Calculated properties

Co2BiO6 (P-31m)
functional: PET-OMat-S (machine-learned potential)
remark: without LO-TO splitting
highest-frequency Γ mode without LO–TO splitting: 596 cm⁻¹

ZnGeSb (P-3m1, trigonal)
functional: PET-MAD-S 1.6 (machine-learned potential)
remark: without LO-TO splitting
highest-frequency Γ mode without LO–TO splitting: 240 cm⁻¹

Mn2CoAl3 (P4/mmm)
functional: PET-OMat-S (machine-learned potential)
remark: without LO-TO splitting
highest-frequency Γ mode without LO–TO splitting: 365 cm⁻¹

RbCrSe2 (R-3m, rhombohedral)
functional: PET-OMat-S (machine-learned potential)
remark: without LO-TO splitting
highest-frequency Γ mode without LO–TO splitting: 248 cm⁻¹

Pd2CuGa (P4/mmm, tetragonal), -0.8% biaxial strain in the (001) plane
functional: PET-OMat-S (machine-learned potential)
remark: without LO-TO splitting
highest-frequency Γ mode without LO–TO splitting: 218 cm⁻¹

Mg2ZrRh4Ge (P4/mmm, tetragonal)
functional: MACE-MPA-0 (machine-learned potential)
remark: without LO-TO splitting
highest-frequency Γ mode without LO–TO splitting: 326 cm⁻¹

MgHg2Te3 (Imm2)
functional: r2SCAN meta-GGA
remark: without LO-TO splitting
highest-frequency Γ mode without LO–TO splitting: 246 cm⁻¹

Sc2GeO5 (C2/c, monoclinic), +2% uniaxial strain along [010], other dimensions held
functional: DFT (PBEsol)
remark: without LO-TO splitting
highest-frequency Γ mode without LO–TO splitting: 800 cm⁻¹

NbAg2 (Immm)
functional: DFT (PBEsol)
remark: without LO-TO splitting
highest-frequency Γ mode without LO–TO splitting: 181 cm⁻¹

BePb3S4 (P-43m, cubic)
functional: PET-MAD-S 1.6 (machine-learned potential)
remark: without LO-TO splitting
highest-frequency Γ mode without LO–TO splitting: 370 cm⁻¹

MoNi9As2 (P4/mmm, tetragonal)
functional: MACE-MPA-0 (machine-learned potential)
remark: without LO-TO splitting
highest-frequency Γ mode without LO–TO splitting: 218 cm⁻¹

Zr3Se (Cmcm)
functional: MACE-MPA-0 (machine-learned potential)
remark: without LO-TO splitting
highest-frequency Γ mode without LO–TO splitting: 190 cm⁻¹

ordered Hg0.5Zn0.5S0.5Se0.5 (R3m, rhombohedral), -3% biaxial strain in the (0001) plane
functional: Stillinger-Weber (force field)
remark: without LO-TO splitting
highest-frequency Γ mode without LO–TO splitting: 441 cm⁻¹

Sc2IrCoGa4 (Amm2, orthorhombic)
functional: SevenNet-0 (machine-learned potential)
remark: without LO-TO splitting
highest-frequency Γ mode without LO–TO splitting: 228 cm⁻¹

In3BiTe2 (I4/mmm, tetragonal)
functional: MACE-MPA-0 (machine-learned potential)
remark: without LO-TO splitting
highest-frequency Γ mode without LO–TO splitting: 96 cm⁻¹

TiRhCoCu (F-43m, cubic)
functional: MACE-MPA-0 (machine-learned potential)
remark: without LO-TO splitting
highest-frequency Γ mode without LO–TO splitting: 221 cm⁻¹